When the Ti_{V} defect in zirconium vanadium nitride Zr₃VN₄ [No. 166] (substituted fraction x = 1/4) is calculated with PBEsol+DMFT, the largest screened d-shell local moment in the paramagnetic phase is 1.596 μB and the instantaneous d-shell moment (maximum over sites) is 2.256 μB.
We ran DFT-r2SCAN on a (101̄1) slab of titanium indium nitride Ti₂In₂N [No. 166] (5.4 Å slab) and found that its nearest-neighbor distance averaged over all atoms is 2.350 Å, its extent of the slab's atomic coordinates along the surface normal is 4.166 Å and its minimum distance between any two atoms is 1.982 Å.
When the Sr-Mg compound SrMg₅ [No. 191] is calculated with DFT-HSE06, the density of states N(E) averaged over approximately EF ± 0.4 eV is 0.469 states/eV per atom.
We ran WC on a (010) slab of Mg-Au-Bi compound Mg₈Au₃Bi₂ [No. 65] (21.9 Å slab) and found that its density of states N(E) averaged over approximately EF ± 0.2 eV is 0.285 states/eV per atom.
We ran OFR2 on the Ti-Co-Al compound TiCo₂Al₅ [No. 10] and found that its density of states N(E) averaged over approximately EF ± 0.4 eV is 0.613 states/eV per atom.
When the rubidium lithium ruthenium fluoride RbLiRuF₆ [No. 149] is calculated with DFT-PBEsol, the largest local spin magnetic moment μ_spin is 1.271 μB.
We ran MACE-MPA-0 (machine-learned potential) on Cd1 Cl6 K1 Sb1 [No. 149] and found that its E_form is -1.34 eV/atom.
When the Zn_{Be} defect (11-fold site) in beryllium boride Be₄B [No. 129] (doped with 2.5% zinc) is calculated with v2-sregTM, the density of states N(E) averaged over approximately EF ± 0.4 eV is 0.088 states/eV per atom.
When the zirconium cobalt nickel germanide Zr₂CoNi₃Ge₃ [No. 38] is calculated with PET-OMat-S (machine-learned potential), the compression modulus is 157 GPa.
We ran MACE-MPA-0 (machine-learned potential) on the Ti-Au-Zn compound TiAu₃Zn₃ [No. 148] and found that its Hill shear modulus is 23.45 GPa, its Young's modulus (Voigt–Reuss–Hill average) is 65.22 GPa, its C11 is 122.3 GPa, its C12 is 84.43 GPa, its C13 is 83.29 GPa and its C33 is 151.3 GPa.
We ran HSE06+D3(BJ) on Bi substituting for S (site 2 of 2) in Ga3Se2S [P3m1] (1 in 6) and found that its calculated largest energy gap near the Fermi level is 1.179 eV, its calculated energy gap between occupied and unoccupied states is 0.000 eV and its largest local spin magnetic moment μ_spin is 0.230 μB.
We ran DFT-HSE06 on a neutral V vacancy (site 1 of 2) in Nb3WV2C6 [Pm] (24-atom cell) and found that its density of states N(E) averaged over approximately EF ± 0.4 eV is 0.289 states/eV per atom.
We ran DFT-PBEsol on Pb substituting for Ga (site 4 of 7) in Ga7N3P4 [Cm] (1 in 21) and found that its substitution energy E_sub is 2.93 eV.
We ran r²SCAN+rVV10 on a two-dimensional (2D) nanosheet of tin copper oxide Sn₃CuO₄ (remark: doubtful) and found that its work function φ is 4.77 eV.
We ran DFT-r2SCAN on a (101̄0) slab of palladium telluride Pd₂Te₃ [No. 164] (7.1 Å slab) and found that its nearest-neighbor distance averaged over all atoms is 2.680 Å, its extent of the slab's atomic coordinates along the surface normal is 5.787 Å and its minimum distance between any two atoms is 2.652 Å.
We ran SG4 on the (100) surface of Hf2Te3 [P21/m] (13.9 Å film) (remark: doubtful) and found that its density of states N(E) averaged over approximately EF ± 0.2 eV is 0.319 states/eV per atom.
When the neutral Cᵢ defect in C1 N4 Y5 [No. 166] (supercell of 30 atoms) is calculated with HSE03, the density of states N(E) averaged over approximately EF ± 0.4 eV is 0.093 states/eV per atom.
We ran r²SCAN+D4 on the Cd_{Bi} defect (site 2 of 3) in nevskite (BiSe) (substituted fraction x = 1/18) (remark: doubtful) and found that its total spin magnetic moment of the cell is 0.342 μB and its largest local spin magnetic moment μ_spin is 0.033 μB.
We ran BEEF-vdW on the Hf_{Ni} defect in ilmenite NiTiO₃ [No. 148] (substituted fraction x = 1/8) (remark: not the ground state) and found that its total spin magnetic moment of the cell is 12 μB and its largest local spin magnetic moment μ_spin is 1.446 μB.
We ran DFT-PBEsol on MgCd3S2Te2 [Cm] (remark: doubtful) and found that its direction-averaged optical dielectric constant is 7.088 and its n_avg (long-wavelength limit, mean over directions) is 2.662.
When the Gd_{Y} defect in scheelite-type YVO₄ (substituted fraction x = 1/4) is calculated with DFT-PBEsol, the substitution energy E_sub is 0.19 eV.
We ran DFT-HSE06 on the Ga_{Pb} defect (next to 2 S, 1 Se and 3 Te) in ordered PbS₀.₃₇₅Se₀.₁₂₅Te₀.₅ [No. 166] (substituted fraction x = 1/16) and found that its calculated largest energy gap near the Fermi level is 0.617 eV and its calculated energy gap between occupied and unoccupied states is 0.000 eV.
We ran OFR2 on the Zn_{Fe} defect (site 2 of 2) in Fe-Ir-Ni compound Fe₄Ir₇Ni [No. 164] (doped with 25% zinc) (remark: doubtful) and found that its density of states N(E) averaged over approximately EF ± 0.4 eV is 0.958 states/eV per atom, its spin polarisation near the Fermi level is 4.83 %, its total spin magnetic moment of the cell is 7.339 μB and its largest local spin magnetic moment μ_spin is 2.596 μB.
When ordered Cd₀.₆Zn₀.₄S₀.₈Te₀.₂ [No. 5] is calculated with DSH, the calculated largest energy gap near the Fermi level is 1.496 eV and the calculated energy gap between occupied and unoccupied states is 1.496 eV.
We ran AM05 on Ag3O2 [R-3m] and found that its calculated bandgap energy is 0.00 eV.
We ran PET-OMAD-S (machine-learned potential) on the Ca-Cu-Al compound CaCu₂Al₂ [No. 129] and found that its lowest q = 0 optical phonon frequency ν_opt (minus sign if imaginary) is 49.48 cm^-1.
We ran MACE-MPA-0 (machine-learned potential) on the neutral Hfᵢ defect in hafnium zinc carbide Hf₂ZnC [No. 11] (32-atom supercell, elemental reference states) and found that its ΔEf is 2.15 eV.
When a (100) slab of rubidium strontium antimonide RbSrSb [No. 129] (14.0 Å slab) is calculated with DFT-r2SCAN, the ionization potential (IP) is 3.30 eV.
When a (100) slab of calcium copper oxide Ca₂Cu₃O₅ [No. 65] (5.8 Å slab) is calculated with DFT-r2SCAN, the specific surface energy is 1.21 J/m2.
When Ag3 Cu1 Li4 O8 Sr4 [No. 6] is calculated with evGW0@PBEsol, the calculated bandgap energy is 3.08 eV.
When the (11-20) surface of Cr4AuGaC2 [P-6m2] (7.1 Å film) is calculated with DFT-PBEsol, the work function φ is 4.34 eV.
When C2 Hf4 Mo1 N4 Nb1 [No. 1] is calculated with r²SCAN+SOC (remark: doubtful: it includes the strain energy of another functional's geometry), the E_form is -1.25 eV/atom.